DFT results

Within PET-OMat-S (machine-learned potential), MoCu5 (space group R32) is found to have a G_Hill of 40.79 GPa, an aggregate Young's modulus Y (VRH) of 112.6 GPa, a C11 of 240.4 GPa, a C12 of 138.9 GPa, a C13 of 104.0 GPa and a C33 of 238.5 GPa.
Ag1 Al3 Cu4 (space group P3m1) was studied in EAM (force field), where its G_Hill equals 28.18 GPa, its aggregate Young's modulus Y (VRH) equals 77.32 GPa, its C11 equals 142.2 GPa, its C12 equals 91.63 GPa, its C13 equals 72.11 GPa and its C33 equals 150.1 GPa.
Within PET-OMat-S (machine-learned potential), Ga3Al2P2Sb3 (space group R3m) is found to have a G_Hill of 31.68 GPa, an aggregate Young's modulus Y (VRH) of 79.54 GPa, a C11 of 100.3 GPa, a C12 of 33.95 GPa, a C13 of 26.35 GPa and a C33 of 114.1 GPa.
Hg1 S1 Se1 Zn1 (space group Cc) was studied in MACE-MPA-0 (machine-learned potential), where its G_Hill equals 19.38 GPa, its aggregate Young's modulus Y (VRH) equals 51.72 GPa, its highest zone-center phonon frequency of the computed cell equals 268.6 cm^-1, its ΔH_mix relative to Hg₂SSe (I-42d) and Zn₂SSe (I-42d) equals 10.75 meV/atom, its isotropic Poisson ratio (VRH) equals 0.334 and its longitudinal wave speed cL in a polycrystal equals 3.533 km/s.
CaSnGe3O9 (space group C2) was studied in rigid-ion Morse (force field), where its G_Hill equals 45.79 GPa, its aggregate Young's modulus Y (VRH) equals 117.8 GPa, its highest zone-center phonon frequency of the computed cell equals 994.0 cm^-1, its ΔH_mix relative to CaGe₄O₉ (C2) and CaSn₄O₉ (C2) equals -56.52 meV/atom, its isotropic Poisson ratio (VRH) equals 0.287 and its longitudinal wave speed cL in a polycrystal equals 5.815 km/s.
Hf2Zr4FeSn2 (space group Amm2) was studied in PET-OMat-S (machine-learned potential), where its G_Hill equals 56.52 GPa, its aggregate Young's modulus Y (VRH) equals 144.2 GPa, its highest zone-center phonon frequency of the computed cell equals 206.8 cm^-1, its ΔH_mix relative to Zr₆FeSn₂ (P-62m) and Hf₆FeSn₂ (P-62m) equals 15.93 meV/atom, its isotropic Poisson ratio (VRH) equals 0.276 and its longitudinal wave speed cL in a polycrystal equals 4.549 km/s.
Within EAM (force field), Al6 Cu3 Ni1 Pt6 (space group I4mm) (remark: doubtful: it relaxed to a cell whose proportions differ from the given one's by over 8%) is found to have a G_Hill of 53.60 GPa, an aggregate Young's modulus Y (VRH) of 144.2 GPa, a highest zone-center phonon frequency of the computed cell of 344.4 cm^-1, a ΔH_mix relative to Pt₃Cu₂Al₃ (P4mm) and Pt₃Ni₂Al₃ (P4mm) of 2.487 meV/atom, an isotropic Poisson ratio (VRH) of 0.345 and a longitudinal wave speed cL in a polycrystal of 4.446 km/s.
Ta5W4 (space group I4/mmm) was studied in PET-OMAD-S (machine-learned potential), where its G_Hill equals 68.73 GPa, its aggregate Young's modulus Y (VRH) equals 186.7 GPa, its C11 equals 308.0 GPa, its C12 equals 174.9 GPa, its C13 equals 172.7 GPa and its C33 equals 320.6 GPa.
Au2 Cu2 In5 Sn3 (space group Fmm2) was studied in MACE-MPA-0 (machine-learned potential), where its G_Hill equals 16.52 GPa, its aggregate Young's modulus Y (VRH) equals 45.32 GPa, its highest zone-center phonon frequency of the computed cell equals 139.8 cm^-1, its ΔH_mix relative to Au₄In₅Sn₃ (I-42m) and Cu₄In₅Sn₃ (I-42m) equals 5.090 meV/atom, its isotropic Poisson ratio (VRH) equals 0.372 and its longitudinal wave speed cL in a polycrystal equals 3.103 km/s.
Ag1 Ga1 O8 S1 Se1 (space group Cm) was studied in r²SCAN (remark: doubtful: the cell is unstable against strain in DFT), where its G_Hill equals 27.76 GPa, its aggregate Young's modulus Y (VRH) equals 70.92 GPa, its isotropic Poisson ratio (VRH) equals 0.278, its longitudinal wave speed cL in a polycrystal equals 4.473 km/s, its vt (polycrystal) equals 2.482 km/s and its θD from elastic constants equals 351.9 K.
Ti8Co6PdPt (space group P2/m) was studied in MACE-MPA-0 (machine-learned potential), where its G_Hill equals 17.32 GPa, its aggregate Young's modulus Y (VRH) equals 50.13 GPa, its highest zone-center phonon frequency of the computed cell equals 299.0 cm^-1, its isotropic Poisson ratio (VRH) equals 0.447, its longitudinal wave speed cL in a polycrystal equals 4.846 km/s and its vt (polycrystal) equals 1.500 km/s.
N2 O1 Zr2 (space group I4/mmm) was studied in GGA-PBEsol, where its G_Hill equals 38.62 GPa, its aggregate Young's modulus Y (VRH) equals 107.1 GPa, its C11 equals 188.9 GPa, its C12 equals 132.6 GPa and its C13 equals 127.7 GPa.